Calculated properties

crystal & space group & system & functional & remark & result \\
\hline
third transition state of HF$_2$⁻ attack on the silicon nitride model cluster SiF$_3$-NHSiH$_3$ in aqueous solution (Si–N cleavage pathway) & - & 1 further explicit water, etchant at 1 mol/L, associative path; at this point: Si-N breaks & ωB97M-V/SMD//B3LYP-D4 & - & Si-N Wiberg bond order (bond to the leaving group) 0.03; intrinsic atomic orbital charge on the central Si 2.05 e; intrinsic atomic orbital charge on the leaving N -1.03 e \\
wurtzite GaN & P6$_3$mc & Li–Mn complex (Li$_\text{i}$–Mn$_\text{Ga}$), charge +1, spin 2, about C1 symmetry, nucleus: Ga with 4 N at 1.93 to 1.99 Å, 3.06 Å from the atom with the most spin & HSE & the isotropic part lacks core polarization & isotropic ⁶⁹Ga hyperfine coupling a 15.2 MHz; axial ⁶⁹Ga hyperfine coupling b (A∥ = a + 2b) 1.06 MHz \\
bixbyite In2O3 & Ia-3 & P on O's site, charge +1, P relaxed off the site & PBEsol (partly with r2SCAN force constants) + T-matrix & not checked against measurements; the defect's scattering is probably a little low; a charged defect's resonance can depend on the cell's size & lowest resonant phonon-scattering frequency (sharp or broad, from the scattering phase shifts) 2.1 THz \\
diamond-cubic Ge & - & P–Bi complex (P$_\text{Ge}$–Bi$_\text{Ge}$), at the measured lattice, charge +1, spin 1/2, about Cs symmetry, nucleus: Ge with 4 Ge at 2.44 to 2.45 Å, 5.95 Å from the atom with the most spin, mean of 2 alike & r2SCAN on HSE06 geometries & this charge is never the stable one & net spin on the atom (in its Voronoi cell) 0.011 electrons \\
wurtzite GaN co-doped with Ca (16.7% of cation sites) and Zr (16.7% of cation sites) & - & (0001) film, ε$_{xx}$ = ε$_{yy}$ = 0%, single SQS cell (Ga$_{32}$Ca$_8$Zr$_8$N$_{48}$), single ferroelectric domain & r²SCAN & not checked against measurements & piezoelectric constant e33 1.37 C/m²; piezoelectric constant e31 -0.59 C/m²; piezoelectric constant e15 -0.28 C/m²; piezoelectric constant e31,f of a clamped film -1.28 C/m² \\
gaseous RuCl & - & name: ruthenium monochloride & binary-encounter-Bethe (BEB) theory on G0W0 levels//ωB97X-D3(BJ) & not checked against measurements & peak total electron-impact ionization cross section 11.1 Å²; electron energy at the peak of the ionization cross section 66 eV \\
Ti_Si + H near the Si$_4$O$_5$N$_2$/Si(001) interface & - & Si side of interface 1, d = 3.1 Å & HSE & one site in one model; the passivant doesn't stay bonded at the defect; includes a wider rearrangement of the stack; not checked against measurements & transition level above valence band of Si (+1/0) 0.14 eV \\
zinc blende InAs & F$\bar{4}$3m & As-site P, electrically neutral & PBEsol (partly with r2SCAN force constants) + T-matrix & not checked against measurements; the host's gap nearly or wholly closes in this functional & lowest resonant phonon-scattering frequency (sharp or broad, from the scattering phase shifts) 2.2 THz \\
wurtzite AlN & P63mc & Hf on Al's site next to Sc on Al's site, charge +1, atom: N with 2 Al at 1.88 to 1.89 Å, 1 Hf at 2.01 Å and 1 Sc at 2.10 Å, 2.0 Å from the defect & r2SCAN ΔSCF & such values missed their lab check & core-level N 1s binding-energy shift (relative to the perfect crystal) 0.44 eV; initial-state part of the N 1s shift (relative to the perfect crystal) 0.74 eV; final-state (screening) part of the N 1s shift (relative to the perfect crystal) -0.30 eV \\
O-vacancy defect near the interface of an amorphous Y$_2$O$_3$ film on amorphous SiO$_2$ & - & distance to interface 1 = 5.6 Å, in a-SiO$_2$, Si coordination number 2, E$_F$ − E$_{VBM}$(a-Y$_2$O$_3$) = 0, μ from the O$_2$ molecule & r²SCAN & one site in one model; not checked against measurements & formation energy (charge 0) 5.28 eV \\
WOF* dissociation to WF* + O* over O-precovered (9.6 nm⁻²), Si-terminated tetragonal WSi$_2$(112) & - & simulation cell of 1.24 nm² in the surface plane & r2SCAN+rVV10//rev-vdW-DF2 & this method puts whole depositions too far uphill; the surface itself rearranges; the layer rearranges into a higher form than its reference, and a lower one may exist; the layer rearranges into a lower form than its reference; an adsorbed state may be short-lived; the layer has a lower arrangement that the search missed; the search may have missed a lower arrangement of the layer; may include a further rebuilding of the surface & reaction energy (each species adsorbed separately) -0.24 eV \\
monoclinic HfO$_2$ & - & W–Si complex (W$_\text{Hf}$–Si$_\text{Hf}$), charge -2, spin 1, about C1 symmetry, nucleus: Hf with 7 O at 2.07 to 2.22 Å, 3.16 Å from the atom with the most spin & PBEsol on HSE06 geometries & may be spin-contaminated & net spin on the atom (in its Voronoi cell) 0.007 electrons \\
adsorbed CH$_3$O on Ir(211) with preadsorbed CH$_2$CHCH$_2$ at 1.8 per nm² & - & simulation cell of 1.09 nm² in the surface plane & rev-vdW-DF2 & - & net Bader charge on the adsorbate -0.43 e; work function change on adsorption -0.06 eV; highest harmonic wavenumber of the adsorbate 2982 cm-1 \\
hydroxylated anatase TiO2(001), with 4.7 terminal OH per nm² & - & C atom (in C6H18N3O3Ti; bonded to 2 H, N and O) of the adsorbed product of the step O-Ti(NMe2)3* + O3 → O-Ti(NMe2)2(NMeCH2-OOOH)* (earlier: Ti(NMe2)4 binds at O-H and loses NMe2 as HNMe2), coverage 0.78 per nm² & PBEsol ΔSCF on r2SCAN+rVV10 geometries & not checked against measurements; the real surface's full reconstruction is left out; the product may have lower forms & core-level C 1s binding-energy shift (relative to C bonded to 3 H and N in gaseous Ti(NMe2)4, a mean over 8 such atoms) 1.13 eV \\
cubic GaP & F$\bar{4}$3m & Ga recoil, PKA bonded to 4 P, 144-atom supercell, 0 K, recoil along [-1 1 0.2], 43° from the direction to a bonded neighbor, impact parameter 0.5 Å relative to the Ga atom 3.8 Å ahead & r2SCAN molecular dynamics & not checked against measurements & threshold displacement energy (for any lasting damage) 12.5 eV; threshold displacement energy (for a Frenkel pair, not necessarily of the struck atom) 12.5 eV \\
4H-SiC & - & Sc–F complex (Sc$_\text{Si}$–F$_\text{C}$), 4H polytype, charge -1, spin 1/2, on the hexagonal site of Si and the quasi-cubic site of C, about Cs symmetry, nucleus: Sc with 1 F at 2.02 Å and 3 C at 2.13 to 2.17 Å, part of the defect and with the most spin & DD-PBE0 on HSE06 geometries & not checked against measurements & quadrupole coupling eQVzz/h of ⁴⁵Sc 10.6 MHz \\
amorphous HfOF2 & - & reaction Hf* + 4 F* + 4 C2H6(g) → Hf vacancy + Hf(C2H5)4(g) + 4 HF(g) at a top Hf atom (originally bonded to 6 F), 1.39 nm² cell & r2SCAN+rVV10 & this method missed its lab check on which materials etch; one site of one small amorphous model & overall reaction energy per atom removed 13.10 eV \\
O/CoSi$_2$(111) (Si-Co-Si trilayer termination) at 24.6 O nm⁻², from the clean surface & - & reaction O(g) → O(surface), lateral cell area of 1.10 nm² & rev-vdW-DF2//r2SCAN+rVV10 & not checked against measurements; a rebuilt layer, which a real surface needn't reach; the slab may be too thin & mean reaction energy (from zero up to this coverage) -7.04 eV \\
the reaction Mo(C6H6)2(g) → Mo(s) + C6H6(g) + 3 C2H2(g) & - & - & rev-vdW-DF2 & this method missed its lab check, putting depositions too far uphill & electronic reaction energy 5.68 eV; reaction free energy with each gas at 1 bar (200 °C) 2.89 eV; reaction free energy with each gas at 1 bar (300 °C) 2.36 eV; reaction free energy with each gas at 1 bar (400 °C) 1.83 eV \\
Mo_W substitutional defect at the coincidence-site interface of tetragonal-phase WSi$_2$(110) and Ti-terminated TiN(111) & - & 1 solute per 0.71 nm², 4:9 surface unit cell match, twist angle 0.2°, TiN strain 1.2% and 0.4% & RPBE & the same calculation in r2SCAN missed its lab check; an idealized interface, with no sites tried inside the TiN; the conductor would break within itself first & Rice-Wang change in the work of separation per solute atom (negative if embrittling) (solute on the TiN fracture surface) 3.25 eV \\
a Ga vacancy near the interface of SiO2 on GaN(1-100) & - & 6.2 Å into the GaN from interface 2, at a site bonded to 4 N & HISS & one site in one model; the same calculation in HSE06 missed its lab check & effective correlation energy U (charge -1) 0.77 eV; effective correlation energy U (charge -2) 0.47 eV \\
*Mo(NH$_3$)P(PF$_3$) → *Mo(NH$_3$)P + *PF$_3$ on β-Mo$_2$N(001) (Mo/N-terminated) & - & - & harmonic transition-state theory on optB88-vdW//rev-vdW-DF2 & the same calculation in rev-vdW-DF2 missed its lab check on barriers; only an estimate, as no saddle converged; further bonds break past the saddle & log10 of the forward rate constant in s⁻¹ (200 °C) 10.8; log10 of the forward rate constant in s⁻¹ (300 °C) 11.2; log10 of the forward rate constant in s⁻¹ (400 °C) 11.4; log10 of the backward rate constant in s⁻¹ (300 °C, per site at unit coverages) 12.4 \\
bare W(100) following fluorine adsorption, 30.0 × 10¹⁴ cm⁻² F added & - & reaction HF(g) → F(surface) + 1/2 H2(g), lateral cell area of 0.80 nm² & RPBE//r2SCAN+rVV10 & r2SCAN+rVV10 missed its lab check; a rebuilt layer, which a real surface needn't reach; r2SCAN+rVV10's magnetism here may be an artefact & mean reaction energy (from zero up to this coverage) -0.58 eV \\
the gas-phase ligand exchange TaHCl4 + BH3 → TaH2Cl3 + BH2Cl & - & - & collision-limit rate theory on CCSD(T)//ωB97X-D3(BJ) & not checked against measurements; no saddle was found, and the real rate may be far lower; the pair may be trapped as a complex & log10 of an upper bound on the rate constant in cm³ molecule⁻¹ s⁻¹ (100 °C, high-pressure limit) -15.3; log10 of an upper bound on the rate constant in cm³ molecule⁻¹ s⁻¹ (200 °C, high-pressure limit) -13.8; log10 of an upper bound on the rate constant in cm³ molecule⁻¹ s⁻¹ (300 °C, high-pressure limit) -12.8; log10 of an upper bound on the rate constant in cm³ molecule⁻¹ s⁻¹ (400 °C, high-pressure limit) -12.2 \\
Pd substituting for one Si atom at a depth of 4.2 Å in Si-terminated TaSi$_2$(10$\bar{1}$2) & - & - & BEEF-vdW on rescaled rev-vdW-DF2 geometries & the same calculation in rev-vdW-DF2 missed its lab check on pure metals & substitution energy (Pd taken from solid Pd, Si returned to solid Si) 1.34 eV \\
a shorted capacitor of tetragonal (P4mm) BaTiO3 (001) between Pt(001) electrodes & - & 17 cation planes thick, ending in BaO, fcc Pt strained to fit the film, abrupt single-domain model, with La in place of all the outermost cations at its top interface, polarized away from the top interface, reached by spontaneous reversal from the opposite polarity, planes counted from the interface that the polarization points away from & r2SCAN+rVV10 & not checked against measurements & mean cation Bader charge in cation plane 13 1.56 e; mean cation Bader charge in cation plane 14 2.28 e; mean cation Bader charge in cation plane 15 1.56 e; mean cation Bader charge in cation plane 16 2.27 e; mean cation Bader charge in cation plane 17 1.54 e \\
diffusion of the pair of substitutional Mg and a vacancy on Al sites along the Σ3 (111)[1-10] symmetric tilt grain boundary in CsCl-type IrAl & - & - & RPBE & not checked against measurements & migration barrier (along [1-10]) 1.40 eV; migration barrier (along [11-2]) 1.40 eV; migration barrier in the easiest direction minus the bulk's -1.16 eV; migration barrier in the easiest direction minus the bulk's, plus the segregation energy 0.24 eV \\
bimolecular gas-phase exchange WH$_2$Br$_3$ + BH$_3$ → WH$_3$Br$_2$ + BH$_2$Br & - & - & PBE0-D3(BJ)//ωB97X-D3(BJ) & not checked against measurements; strong spin-orbit coupling is left out & reaction enthalpy at 298 K 26.4 kJ/mol \\
aqueous oxidation of the Si-Ge bond of SiH2-Ge on an edge of a ten-atom cage cut from silicon and capped with H, as on a (100) face, with Si elsewhere (a cluster model of SiGe) by peracetic acid & - & single-step oxidation in 1 M etchant, 3 extra water molecules treated explicitly & ωB97M-V/SMD//B3LYP-D4 & this method missed its lab check; a structure keeps a stray imaginary mode; ωB97M-V's barriers for Ge and SiGe are far above those from measured etch rates & gas-phase electronic part of the Gibbs energy barrier at 25 °C 136.3 kJ/mol; continuum solvation part of the Gibbs energy barrier at 25 °C -68.6 kJ/mol; zero-point part of the Gibbs energy barrier at 25 °C -2.7 kJ/mol; thermal enthalpy part of the Gibbs energy barrier at 25 °C 3.7 kJ/mol; entropic (-TΔS) part of the Gibbs energy barrier at 25 °C 47.8 kJ/mol \\
clean AlSb(110) & - & reaction Sb(CH3)3(g) → Sb(CH3)2* + CH3* (dissociative adsorption; Sb(CH3)2 goes to the Sb atom and CH3 to the Al atom) at two bonded surface atoms (bare Al and bare Sb), 1.61 nm² cell & r2SCAN+rVV10 & - & Bader charge of the reacting Al atom at the transition state 1.96 e; Bader charge of the reacting C atom at the transition state -0.74 e \\
CuAu-I ordered InGaAs2 & P-4m2 & Ir on Ga's site, In and Ga in alternate (001) planes (the real alloy is mostly random), charge +2, atom: Ga with 4 As at 2.46 to 2.56 Å, 4.2 Å from the defect & r2SCAN ΔSCF & such values missed their lab check, which had only other elements; one k-point can split like atoms by about 0.3 eV & core-level Ga 2p binding-energy shift (relative to the perfect crystal) 0.30 eV; initial-state part of the Ga 2p shift (relative to the perfect crystal) 0.37 eV; final-state (screening) part of the Ga 2p shift (relative to the perfect crystal) -0.07 eV \\
O vacancy near the a-HfO$_2$/monolayer-WS$_2$ interface & - & HfO$_2$ (amorphous), 2.2 Å in from interface 2, site with hafnium coordination 3, μ$_e$ at the valence band top of WS$_2$ (monolayer), energy referred to O$_2$ molecules & r2SCAN+rVV10 & one site in one model; a lower structure may be missing; not checked against measurements & formation energy (charge +2) 0.94 eV \\